When Nb₃Te₂Br₄ in P-1 is calculated with r2SCAN+D4, the magnetic moment per atom is 0.00 μ_B/atom. When Pr₃Sm₂Ge₃(211) in P4/m is calculated with r²SCAN, the surface formation energy is 0.96 J m⁻². We ran HSE06 on MgGaS₂Cl in P-3m1 and found that its calculated direct band gap is 2.71 eV. When MgCd2O3 in C2/m is calculated with HSEsol, the magnetic moment per atom is 0.00 μ_B/atom. We ran r2SCAN+rVV10 on PbBi₂₂TcAs₈Se₂₄ in P1 and found that its ΔHf is -0.26 eV atom⁻¹. We ran r²SCAN on ScZr₂Ta₃C₆ in C2/m and found that its calculated band gap is 0.00 eV. We ran r²SCAN on RuAl6 in Cmcm (elements: metals) and found that its energy cost of the most favourable interchange of two atoms of different species is 1.61 eV. We ran r²SCAN on K₄MgCrMo₂O₁₂ in P-3 and found that its mean atomic volume is 17.3 Å³/atom. When Ta4SbSe2 in I4/mmm is calculated with r2SCAN+D4, the ρ_calc is 12.15 g cm⁻³, the energy relative to competing phases is 315 meV per atom and the density of states at the Fermi level is 0.90 per eV per atom. We ran r²SCAN on the (0001) surface of Nb6As5S4 in P-62m (remark: on (0001), nearest to As and S) and found that its dissociative adsorption barrier of gas-phase H₂ (r2SCAN) is 0.9 eV, its ETS for H₂ dissociation in r2SCAN is 0.90 eV and its r2SCAN energy of H₂ fragments coadsorbed on neighboring sites is -0.10 eV. When LiCa₉PbCuNi₄Si₈O₃₂ in P1 is calculated with r²SCAN, the bulk modulus B0 is 97 GPa. We ran r²SCAN on Sc₄AlN₃(010) in Pmmn and found that its surface formation energy is 1.33 J m⁻².